With DFT (r2SCAN), we obtain for Ga2SSe2 (I41md) a cell parameter a of 7.006 angstrom, a c-axis length of 11.27 angstrom, a crystal density of 3.957 g/cc and a mean distance to the closest neighbouring atom of 2.306 angstrom.
With DFT (PBEsol), we obtain for MgAuIn (F-43m) (remark: without LO-TO splitting) a top zone-centre optical mode of 209 cm⁻¹.
With DFT (PBEsol), we obtain for BaTa2S6 (P-31m) an incompressibility of 39 GPa.
Calculations on Au2AgAl (Immm) with SevenNet-0 (machine-learned potential) yield a formation energy of -0.2 eV per atom.
Calculations on ScSeF (Cmcm) with DFT (PBEsol) yield a static dielectric constant of 19.
When unstrained In2O3 (cubic, Ia-3) is measured, the band gap is 2.8 eV. With rev-vdW-DF2, we obtain for Rh2O3(II)-type In2O3 (ε_biax = +4.5% in the (001) plane) a calculated min. direct gap of 0.481 eV.
Calculations on LaTiPt2Ge2 (P-3m1) with DFT (PBEsol) yield a cell volume per atom of 19 Å^3/atom.
With DFT (r2SCAN), we obtain for Rh2CdHg3 (Cmmm) (ε_[010] = -1.5%, uniaxial) a distance from cadmium to the furthest atom in its first coordination sphere of 2.992 angstrom and a mean transverse strain ε_trans of 0.565 %.
Calculations on MgZnO2 (I41/amd) (ε_biax = -0.75% in the (001) plane) with DFT (r2SCAN) yield a strain perpendicular to the (001) plane of 0.744 %.
Calculations on CdHg2Mn2O5 (R3m) with CHGNet 0.3.0 (machine-learned potential) yield a cell volume per atom of 16 Å^3/atom.
With PET-OMAD-S (machine-learned potential), we obtain for TiSnO4 (Pmma) (2 + 2 superlattice) a cell volume per atom of 13 Å^3/atom.
Calculations on Ga3Al5 (Cmmm) with PET-OMAD-S (machine-learned potential) yield a minimum optical phonon frequency ω_min at the Γ point (imaginary modes negative) of 79.54 cm⁻¹.